DFT results

Mg5Ga2Sn (space group I4/mcm) by DFT-r2SCAN => electrons per atom (filled shells, Ga 4s) 1.6, band centre from the Fermi level (filled shells, Ga 4s) -6.38 eV, electrons per atom (filled shells, Ga 4p) 3.4, band centre from the Fermi level (filled shells, Ga 4p) -2.71 eV, electrons per atom (filled shells, Sn 5s) 1.8, band centre from the Fermi level (filled shells, Sn 5s) -7.70 eV
La-Sc-Pt-Sn compound La2ScPt3Sn4 (space group P-4m2) by DFT-r2SCAN => electrons per atom (filled shells, Pt 5d) 9.0, band centre from the Fermi level (filled shells, Pt 5d) -3.51 eV, electrons per atom (filled shells, Sn 5s) 1.4, band centre from the Fermi level (filled shells, Sn 5s) -7.81 eV, electrons per atom (filled shells, Sn 5p) 2.9, band centre from the Fermi level (filled shells, Sn 5p) -3.01 eV
Fe4Co3 (space group C2/m) by DFT-r2SCAN => electrons per atom (filled shells, Fe 3d) 6.7, band centre from the Fermi level (filled shells, Fe 3d) -3.08 eV, electrons per atom (filled shells, Co 3d) 7.8, band centre from the Fermi level (filled shells, Co 3d) -2.96 eV
Chevrel-phase lanthanum molybdenum sulfide by DFT-r2SCAN => electrons per atom (filled shells, La 5d) 1.7, electrons per atom (filled shells, La 4f) 0.2, band centre from the Fermi level (filled shells, La 4f) -2.26 eV, electrons per atom (filled shells, Mo 4d) 5.2, band centre from the Fermi level (filled shells, Mo 4d) -2.60 eV, electrons per atom (filled shells, S 3p) 4.5
La4MgPd (space group F-43m) by DFT-r2SCAN => electrons per atom (filled shells, La 5d) 2.3, band centre from the Fermi level (filled shells, La 5d) -1.18 eV, electrons per atom (filled shells, La 4f) 0.1, band centre from the Fermi level (filled shells, La 4f) -1.26 eV, electrons per atom (filled shells, Pd 4d) 9.1, band centre from the Fermi level (filled shells, Pd 4d) -3.69 eV
Mo2Co3Ga (space group P63/mmc) by DFT-r2SCAN => electrons per atom (filled shells, Ga 4p) 2.7, band centre from the Fermi level (filled shells, Ga 4p) -3.97 eV
potassium actinium cadmium selenide KAcCdSe3 (space group P2_1/m) by r²SCAN+rVV10 => electrons per atom (filled shells, K 3p) 6.0, band centre from the valence band top (filled shells, K 3p) -12.95 eV, electrons per atom (filled shells, Cd 4d) 10, band centre from the valence band top (filled shells, Cd 4d) -7.94 eV, electrons per atom (filled shells, Ac 6d) 1.8, electrons per atom (filled shells, Ac 5f) 0.5
La-Co-In compound LaCo2In5 (space group Immm) by DFT-r2SCAN => electrons per atom (filled shells, La 5d) 2.0, band centre from the Fermi level (filled shells, La 5d) -2.00 eV, electrons per atom (filled shells, La 4f) 0.2, band centre from the Fermi level (filled shells, La 4f) -1.02 eV, electrons per atom (filled shells, Co 3d) 7.9, band centre from the Fermi level (filled shells, Co 3d) -1.74 eV
Mo-Pt compound MoPt (space group Amm2) by DFT-r2SCAN => electrons per atom (filled shells, Mo 4d) 5.2, band centre from the Fermi level (filled shells, Mo 4d) -2.69 eV, electrons per atom (filled shells, Pt 5d) 8.8, band centre from the Fermi level (filled shells, Pt 5d) -4.29 eV
Sr2Zn2GeSi (space group P-6m2) by DFT-r2SCAN => electrons per atom (filled shells, Si 3p) 4.2, band centre from the Fermi level (filled shells, Si 3p) -2.12 eV
ytterbium cobalt silicide YbCo2Si2 (space group I4/mmm) by DFT-r2SCAN => electrons per atom (filled shells, Si 3p) 2.9, band centre from the Fermi level (filled shells, Si 3p) -3.68 eV
barium indium tungsten oxide Ba3In2WO9 (space group Immm) by DFT-r2SCAN => electrons per atom (filled shells, W 5d) 3.1, band centre from the valence band top (filled shells, W 5d) -4.72 eV, electrons per atom (filled shells, O 2p) 5.1, band centre from the valence band top (filled shells, O 2p) -2.28 eV
lanthanum palladium silicide LaPdSi (space group P2_1/c) by DFT-r2SCAN => electrons per atom (filled shells, La 5d) 2.1, band centre from the Fermi level (filled shells, La 5d) -2.50 eV, electrons per atom (filled shells, La 4f) 0.2, band centre from the Fermi level (filled shells, La 4f) -1.95 eV, electrons per atom (filled shells, Pd 4d) 9.2, band centre from the Fermi level (filled shells, Pd 4d) -3.62 eV
palladium gold oxide PdAu2O4 (space group P4/ncc) by DFT-r2SCAN => electrons per atom (filled shells, Pd 4d) 8.4, band centre from the Fermi level (filled shells, Pd 4d) -3.18 eV, electrons per atom (filled shells, Au 5d) 8.8, band centre from the Fermi level (filled shells, Au 5d) -4.75 eV, electrons per atom (filled shells, O 2p) 4.9, band centre from the Fermi level (filled shells, O 2p) -4.58 eV
Hf-Rh-Ga compound HfRh5Ga4 (space group P4/mmm) by DFT-r2SCAN => electrons per atom (filled shells, Hf 5d) 2.8, band centre from the Fermi level (filled shells, Hf 5d) -2.91 eV, electrons per atom (filled shells, Rh 4d) 8.4, band centre from the Fermi level (filled shells, Rh 4d) -3.11 eV, electrons per atom (filled shells, Ga 4s) 1.0, band centre from the Fermi level (filled shells, Ga 4s) -8.12 eV
melilite-type Ba2ZnGe2O7 by DFT-r2SCAN => electrons per atom (filled shells, Ba 5p) 5.9, band centre from the valence band top (filled shells, Ba 5p) -10.16 eV, electrons per atom (filled shells, Zn 3d) 9.9, band centre from the valence band top (filled shells, Zn 3d) -3.69 eV, electrons per atom (filled shells, Ge 4s) 0.5, band centre from the valence band top (filled shells, Ge 4s) -6.58 eV